Calculated properties

crystal & symmetry & functional & result \\
\hline
Ta3 Te4 & C2/m & r2SCAN & 44 component of the elastic stiffness tensor in Voigt notation 57.9 GPa; 55 component of the elastic stiffness tensor in Voigt notation 37.5 GPa; 66 component of the elastic stiffness tensor in Voigt notation 50.8 GPa; 15 component of the elastic stiffness tensor in Voigt notation -4.4 GPa; 25 component of the elastic stiffness tensor in Voigt notation 20.0 GPa; 35 component of the elastic stiffness tensor in Voigt notation 13.5 GPa \\
Ca3 Ga3 Ru1 & C2/m & r2SCAN & 46 component of the elastic stiffness tensor in Voigt notation -1.2 GPa \\
Ba5 Ga4 Sr1 & C2/m & r2SCAN & 46 component of the elastic stiffness tensor in Voigt notation 2.9 GPa \\
Mn5 O16 Ti3 & Cm & r²SCAN+U & 44 component of the elastic stiffness tensor in Voigt notation 67.9 GPa; 55 component of the elastic stiffness tensor in Voigt notation 73.9 GPa; 66 component of the elastic stiffness tensor in Voigt notation 96.0 GPa; 15 component of the elastic stiffness tensor in Voigt notation 2.9 GPa; 25 component of the elastic stiffness tensor in Voigt notation -1.9 GPa; 35 component of the elastic stiffness tensor in Voigt notation 1.0 GPa \\
Ag2AlF5 & Immm & r2SCAN & 44 component of the elastic stiffness tensor in Voigt notation 10.8 GPa; 55 component of the elastic stiffness tensor in Voigt notation 15.7 GPa; 66 component of the elastic stiffness tensor in Voigt notation 27.6 GPa \\
Ba4 Ca4 Sr1 & I4/mmm & r2SCAN & 11 component of the elastic stiffness tensor in Voigt notation 24.1 GPa; 12 component of the elastic stiffness tensor in Voigt notation -0.9 GPa; 13 component of the elastic stiffness tensor in Voigt notation 9.4 GPa; 33 component of the elastic stiffness tensor in Voigt notation 15.3 GPa; 44 component of the elastic stiffness tensor in Voigt notation 10.4 GPa; 66 component of the elastic stiffness tensor in Voigt notation 1.2 GPa \\
Cr8 Fe1 Mg3 O16 & P1 & r²SCAN+U & 44 component of the elastic stiffness tensor in Voigt notation 68.8 GPa; 55 component of the elastic stiffness tensor in Voigt notation 63.1 GPa; 66 component of the elastic stiffness tensor in Voigt notation 79.8 GPa; 14 component of the elastic stiffness tensor in Voigt notation 20.9 GPa; 15 component of the elastic stiffness tensor in Voigt notation -1.7 GPa; 16 component of the elastic stiffness tensor in Voigt notation -0.2 GPa \\
Fe1 Sc2 Ta1 & Imm2 & r2SCAN & 11 component of the elastic stiffness tensor in Voigt notation 160 GPa; 12 component of the elastic stiffness tensor in Voigt notation 49.9 GPa; 13 component of the elastic stiffness tensor in Voigt notation 54.7 GPa; 22 component of the elastic stiffness tensor in Voigt notation 187 GPa; 23 component of the elastic stiffness tensor in Voigt notation 50.3 GPa; 33 component of the elastic stiffness tensor in Voigt notation 162 GPa \\
Hf4 Mn1 N5 & I4/m & r2SCAN & 11 component of the elastic stiffness tensor in Voigt notation 492 GPa; 12 component of the elastic stiffness tensor in Voigt notation 146 GPa; 13 component of the elastic stiffness tensor in Voigt notation 128 GPa; 33 component of the elastic stiffness tensor in Voigt notation 547 GPa; 44 component of the elastic stiffness tensor in Voigt notation 144 GPa; 66 component of the elastic stiffness tensor in Voigt notation 163 GPa \\
Ca3 S1 Se2 & Immm & r²SCAN+rVV10 & 11 component of the elastic stiffness tensor in Voigt notation 107 GPa; 12 component of the elastic stiffness tensor in Voigt notation 20.5 GPa; 13 component of the elastic stiffness tensor in Voigt notation 43.0 GPa; 22 component of the elastic stiffness tensor in Voigt notation 129 GPa; 23 component of the elastic stiffness tensor in Voigt notation 20.4 GPa; 33 component of the elastic stiffness tensor in Voigt notation 107 GPa \\
Co1 Si1 V1 & Pnma & r2SCAN & 11 component of the elastic stiffness tensor in Voigt notation 336 GPa; 12 component of the elastic stiffness tensor in Voigt notation 137 GPa; 13 component of the elastic stiffness tensor in Voigt notation 114 GPa; 22 component of the elastic stiffness tensor in Voigt notation 255 GPa; 23 component of the elastic stiffness tensor in Voigt notation 137 GPa; 33 component of the elastic stiffness tensor in Voigt notation 396 GPa \\
Mn3Fe(PO4)4 & Pm & r²SCAN+U & 11 component of the elastic stiffness tensor in Voigt notation 116 GPa; 12 component of the elastic stiffness tensor in Voigt notation 0.9 GPa; 13 component of the elastic stiffness tensor in Voigt notation 33.5 GPa; 22 component of the elastic stiffness tensor in Voigt notation 173 GPa; 23 component of the elastic stiffness tensor in Voigt notation -10.8 GPa; 33 component of the elastic stiffness tensor in Voigt notation 144 GPa \\